Computed values

When Sr<sub>4</sub>Ga<sub>8</sub>Ge<sub>15</sub>(02-21) (R3) is calculated with r2SCAN+rVV10 (remark: may be polar), the specific surface energy is 0.99 J/m².
We ran r²SCAN on Ni<sub>3</sub>Be<sub>2</sub>Si(11-20) (P-3m1) (spin-paired calculation) and found that its electron work function is 5.14 eV.
When WB6C6N6 (R-3) (temperature: 300) is calculated with Boltzmann equation in PET-MAD, on a structure that the potential relaxed and DFT didn't, the isotropic average of the lattice thermal conductivity κ<sub>l</sub> at room temperature from MLP-based BTE calculations is 73.85 W m-1 K-1, the highest principal lattice thermal conductivity at room temperature from the Peierls–Boltzmann equation with a machine-learned force field is 101.07 W m-1 K-1, the Boltzmann-transport lattice thermal conductivity κ<sub>l</sub> along the poorest-conducting direction at room temperature from a machine-learned force field is 19.41 W m-1 K-1, the max-to-min anisotropy ratio of the phonon thermal conductivity at room temperature from BTE calculations with a machine-learned force field is 5.21, the directionally averaged lattice thermal conductivity κ<sub>L</sub> of the isotopically pure crystal at room temperature from the phonon BTE with an ML potential is 80.44 W m-1 K-1 and the MLIP-BTE average phonon linewidth normalized by frequency at room temperature is 0.28 %.
When ordered GaAs<sub>0.25</sub>P<sub>0.75</sub> (P-43m) is calculated with r²SCAN, the magnetic moment per atom is 0.00 μ_B/atom.
We ran a fit to the RPA's screening (on r2SCAN's bands) on Be3N2 (Ia-3) and found that its inverse screening length is 1.48 Å⁻¹.
When Sc<sub>3</sub>Ti<sub>4</sub>N<sub>8</sub> (R-3m) is calculated with r²SCAN, the calculated density is 4.53 g cm⁻³, the energy relative to competing phases is 52 meV/atom, the cohesion energy is 6.49 eV atom⁻¹ and the DOS at the Fermi level is 0.13 per eV per atom.
We ran r2SCAN+rVV10 on BiCoTe (P2<sub>1</sub>3) and found that its shear modulus is 68 GPa and its Young's modulus E is 165 GPa.
We ran HSE06+D3 on Li<sub>2</sub>SrS<sub>2</sub> (Pnma) and found that its magnetic moment per atom is 0.00 μ_B/atom.
We ran r²SCAN on Zr<sub>2</sub>Ru<sub>3</sub>Sb<sub>2</sub> (R3m) and found that its calculated density is 9.42 g cm⁻³, its energy relative to competing phases is -129 meV/atom and its cohesion energy is 5.75 eV atom⁻¹.
We ran r2SCAN+rVV10 on K<sub>3</sub>BaHf<sub>2</sub>W<sub>2</sub>O<sub>12</sub> (P-4m2) and found that its bulk modulus B<sub>0</sub> is 195 GPa.
When Ag<sub>6</sub>Zn<sub>2</sub>Si (Imm2) is calculated with r²SCAN, the calculated density is 9.18 g cm⁻³, the cohesion energy is 2.72 eV atom⁻¹ and the DOS at the Fermi level is 0.238 per eV per atom.
When Zr<sub>3</sub>SnO (Cmcm) is calculated with r²SCAN, the calculated density is 7.45 g cm⁻³, the energy relative to competing phases is 98 meV/atom, the cohesion energy is 6.05 eV atom⁻¹ and the DOS at the Fermi level is 0.56 per eV per atom.
We ran HSE on CuHgInTe<sub>3</sub> (C222<sub>1</sub>) and found that its calculated band gap is 0.65 eV.
When BiCu<sub>4</sub>Ti<sub>2</sub>TaO<sub>12</sub> (P1) is calculated with r2SCAN+U, the maximum local magnetic moment is 0.74 Bohr magnetons, the net magnetization is 0.00 T and the E(lowest non-FM order) − E(FM) is -2 meV per magnetic atom.
We ran r²SCAN on zinc metasilicate (R3c) and found that its E<sub>form</sub> is -2.27 eV atom⁻¹. When ZnSiO3 (phase not stated) is measured, the formation enthalpy is -294.6 kcal/mol (298 K).
When Mg<sub>2</sub>IrAuSb<sub>2</sub> (P-4m2) is calculated with r2SCAN+rVV10, the principal plasma energy ratio ħω_p,mid/ħω_p,max is 1, the solar absorptance α<sub>s</sub> (flat surface) is 45 %, the luminous transmittance in daylight (10 nm film) is 57 %, the negative of the ratio of the real to the imaginary part of the permittivity at 633 nm is 0.45, the reflectivity at 633 nm is 46 % and the polarised reflectance contrast ΔR at 633 nm is 20 points.
We ran GGA-PBEsol on 413 MAX phase AlTi<sub>4</sub>N<sub>3</sub> and found that its E<sub>form</sub> is -1.63 eV atom⁻¹.
When Cs4TiO4 (P-1) is calculated with r²SCAN, the volume per atom is 25.5 A^3/atom.
When V<sub>2</sub>ZnC MAX phase is calculated with r²SCAN, the volume per atom is 11.8 A^3/atom.
When CsTlZnSiTe<sub>4</sub> (C2/c) is calculated with r²SCAN, the phonon MFP at 50% of cumulative κ<sub>L</sub> at room temperature from the Boltzmann transport equation with r2SCAN is 3.2 nm and the four-phonon scattering fraction for heat-carrying modes at room temperature from the Boltzmann transport equation with r2SCAN is 27.4 %.
We ran r²SCAN on Bi<sub>6</sub>PoO<sub>12</sub> (R-3) and found that its volume per atom is 16.1 A^3/atom.
When Cs<sub>2</sub>SmReN<sub>4</sub> (P2<sub>1</sub>/m) is calculated with DD-r2SCANH (remark: 4f levels left out), the calculated band gap is 3.86 eV.
We ran r²SCAN on NaMn<sub>2</sub>Te<sub>3</sub> (P-3m1) and found that its E<sub>form</sub> is -0.67 eV atom⁻¹.
When TiGeO<sub>4</sub> (Cmmm) is calculated with HSE, the calculated band gap is 2.90 eV.
We ran r2SCANh on Lu2W3O12 (C2/c) and found that its calculated E<sub>g</sub> (direct) is 5.11 eV, its calculated density is 8.26 g cm⁻³ and its energy relative to competing phases is -6 meV/atom.
When ZrTiNb<sub>2</sub>O<sub>6</sub>N<sub>2</sub> (P-1) is calculated with r²SCAN, the magnetic moment per atom is 0.00 μ_B/atom.
When Pb2ZrTiO6 (Amm2) is calculated with HSE, the calculated band gap is 3.86 eV.
When CsCuO (Cmcm) (temperature: 900, bands: hse06, carriers: electrons, doping: 19) is calculated with perturbation theory (r2SCAN+U), the high-frequency dielectric constant used as input to AMSET is 3.5.
When titanium diphosphate (Pc) is calculated with r2SCAN+rVV10, the volume per atom is 13.5 A^3/atom.
When Li<sub>2</sub>TiS<sub>3</sub> (C2/c) is calculated with r²SCAN, the calculated density is 2.66 g cm⁻³, the energy relative to competing phases is -40 meV/atom and the cohesion energy is 4.34 eV atom⁻¹.
When Nd2Zn6Ge3 (P-62m) is calculated with linear response in r2SCAN, the EPC constant λ is 0.23.
When pyrite-type CdS<sub>2</sub> (Pa-3) is calculated with r²SCAN, the bulk modulus B<sub>0</sub> is 67 GPa.